DFT results

Compound; Space group; System; Functional; Remark; Result
m-zirconium oxide; -; complex formed by zirconium-site tantalum and zirconium-site scandium, charge +1, spin 1/2, about C1 symmetry, nucleus: O with 1 Sc at 2.06 Å and 2 Zr at 2.07 to 2.12 Å, 2.84 Å from the atom with the most spin; DD-PBE0 on HSE06 geometries; -; "isotropic hyperfine interaction with the oxygen-17 nucleus -6.58 MHz; anisotropic part b of the ¹⁷O hyperfine interaction (A∥ = a_iso + 2b) -7.75 MHz; ¹⁷O nuclear quadrupole coupling e²Qq/h 0.90 MHz; Voronoi atomic spin population ρ 0.045 electrons"
α-Al2O3; R-3c; C on Al's site next to La on Al's site, charge -2, spin 1/2, about C1 symmetry, nucleus: O with 3 Al at 1.77 to 1.83 Å, 2.43 Å from the atom with the most spin; r2SCAN on HSE06 geometries; in a test radical the isotropic part was over 25% off the all-electron value; "isotropic hyperfine interaction with the oxygen-17 nucleus -52.9 MHz; anisotropic part b of the ¹⁷O hyperfine interaction (A∥ = a_iso + 2b) -10.0 MHz"
cubic Y2O3; Ia-3; N on O's site next to interstitial H, charge +1, spin 1/2, about C1 symmetry, nucleus: O with 4 Y at 2.30 to 2.34 Å, 2.72 Å from the atom with the most spin; PBEsol on HSE06 geometries; this charge is never the stable one; "isotropic hyperfine interaction with the oxygen-17 nucleus -13.8 MHz; anisotropic part b of the ¹⁷O hyperfine interaction (A∥ = a_iso + 2b) -24.2 MHz; ¹⁷O nuclear quadrupole coupling e²Qq/h -2.63 MHz; Voronoi atomic spin population ρ 0.160 electrons"
ordered Hf0.5Zr0.5O2; Pc; complex formed by hafnium-site scandium and oxygen-site nitrogen, polar orthorhombic phase, Hf and Zr in alternate (001) planes, charge +3, spin 1/2, on the O site with 2 Hf and 1 Zr at a mean 2.11 Å, about C1 symmetry, nucleus: O with 1 N at 1.35 Å, 1 Sc at 2.25 Å and 2 Zr at 2.31 to 2.45 Å, 1.35 Å from the atom with the most spin; DD-PBE0 on HSE06 geometries; -; "isotropic hyperfine interaction with the oxygen-17 nucleus -16.5 MHz; anisotropic part b of the ¹⁷O hyperfine interaction (A∥ = a_iso + 2b) -26.8 MHz; ¹⁷O nuclear quadrupole coupling e²Qq/h -12.4 MHz; Voronoi atomic spin population ρ 0.144 electrons"
monoclinic HfO2; P21/c; La on Hf's site next to Nb on Hf's site, charge +1, spin 1/2, about C1 symmetry, nucleus: O with 2 Hf at 2.04 to 2.09 Å, 1 O at 2.09 Å and 1 La at 2.35 Å, 2.09 Å from the atom with the most spin; r2SCAN on HSE06 geometries; in a test radical the isotropic part was over 25% off the all-electron value; "isotropic hyperfine interaction with the oxygen-17 nucleus -77.5 MHz; anisotropic part b of the ¹⁷O hyperfine interaction (A∥ = a_iso + 2b) -74.2 MHz"
β-gallia; -; complex formed by a missing gallium atom and gallium-site indium, charge -2, spin 1/2, on the Ga site with 4 O at a mean 1.84 Å and the Ga site with 6 O at a mean 2.00 Å, about Cs symmetry, nucleus: O with 2 Ga at 1.97 to 1.98 Å, with the most spin; DD-PBE0 on HSE06 geometries; -; "isotropic hyperfine interaction with the oxygen-17 nucleus -48.1 MHz; anisotropic part b of the ¹⁷O hyperfine interaction (A∥ = a_iso + 2b) -136 MHz; ¹⁷O nuclear quadrupole coupling e²Qq/h -14.8 MHz; Voronoi atomic spin population ρ 0.934 electrons"
zinc monoxide; -; complex formed by a missing zinc atom and oxygen-site sulfur, charge -1, spin 1/2, about Cs symmetry, nucleus: O with 4 Zn at 1.96 to 1.99 Å, 3.59 Å from the atom with the most spin, mean of 2 alike; DD-PBE0 on HSE06 geometries; this charge is never the stable one; "isotropic hyperfine interaction with the oxygen-17 nucleus -4.21 MHz; anisotropic part b of the ¹⁷O hyperfine interaction (A∥ = a_iso + 2b) -3.92 MHz; ¹⁷O nuclear quadrupole coupling e²Qq/h -0.47 MHz; Voronoi atomic spin population ρ 0.022 electrons"
hexagonal lanthanum(III) oxide; P-3m1; lanthanum-site titanium, charge 0, spin 1/2, about Cs symmetry, nucleus: O with 1 Ti at 2.03 Å and 3 La at 2.45 to 2.51 Å, 2.03 Å from the atom with the most spin; r2SCAN on HSE06 geometries; in a test radical the isotropic part was over 25% off the all-electron value; "isotropic hyperfine interaction with the oxygen-17 nucleus -2.25 MHz; anisotropic part b of the ¹⁷O hyperfine interaction (A∥ = a_iso + 2b) -4.51 MHz"
sinoite (disilicon dinitride oxide); -; complex formed by an oxygen antisite on the nitrogen site and silicon-site aluminum, charge +1, spin 1/2, about C1 symmetry, nucleus: O with 2 Si at 1.61 to 1.64 Å, 2.72 Å from the atom with the most spin; r2SCAN on HSE06 geometries; in a test radical the isotropic part was over 25% off the all-electron value; "isotropic hyperfine interaction with the oxygen-17 nucleus -4.34 MHz; anisotropic part b of the ¹⁷O hyperfine interaction (A∥ = a_iso + 2b) -5.94 MHz"
ZrSiO4; I41/amd; La on Zr's site next to N on O's site, charge 0, spin 1, about Cs symmetry, nucleus: O with 1 Si at 1.60 Å and 2 Zr at 2.14 to 2.27 Å, 2.69 Å from the atom with the most spin, mean of 2 alike; r2SCAN on HSE06 geometries; "the ground state is unsure; in a test radical the isotropic part was over 25% off the all-electron value"; "isotropic hyperfine interaction with the oxygen-17 nucleus -2.70 MHz; anisotropic part b of the ¹⁷O hyperfine interaction (A∥ = a_iso + 2b) -3.60 MHz"
HfSiO4; I41/amd; Al on Si's site next to F on O's site, charge +1, spin 1/2, about C1 symmetry, nucleus: O with 1 Si at 1.63 Å and 2 Hf at 2.11 to 2.32 Å, 2.79 Å from the atom with the most spin; HSE06; -; "isotropic hyperfine interaction with the oxygen-17 nucleus -5.09 MHz; anisotropic part b of the ¹⁷O hyperfine interaction (A∥ = a_iso + 2b) -6.36 MHz; ¹⁷O nuclear quadrupole coupling e²Qq/h 2.98 MHz; electric field gradient asymmetry parameter 0.86; Voronoi atomic spin population ρ 0.034 electrons; site-projected net spin of s character (PAW sphere) 0.001 electrons"